Formula & System & Method & Remark & (2+/+) defect level above the top of the valence band [eV] & (2+/+) defect level below the bottom of the conduction band [eV] & (+/0) defect level above the top of the valence band [eV] & (+/0) defect level below the bottom of the conduction band [eV] \\
\hline
tetragonal lead(II) titanate & interstitial Pd (Pd_i) & DD-RSH-CAM & a lower state may be missing; less sure for a partly filled d or f shell; this method missed its lab check & 2.29 & 1.57 & 2.67 & 1.19 \\